DFT results

interstitial H near the SiO₂/Si₀.₅Ge₀.₅(001) interface, with the Si₀.₅Ge₀.₅ strained to Si, 0.9 Å from interface 2 in a-SiO₂, bonded to 1 O for q = +1 and to 1 Si for q = -1 by HSE (remark: one site in one model; its rebonding leaves an atom further out short of a bond; this method missed its lab check; includes rebonding) -> Franck–Condon (vertical) charge transition level, 0 → -1, above the Si₀.₅Ge₀.₅ valence band edge 0.72 eV, lattice relaxation energy following the vertical 0 → -1 transition 0.33 eV, configuration coordinate displacement ΔQ for the 0/-1 transition 3.7 amu^½ Å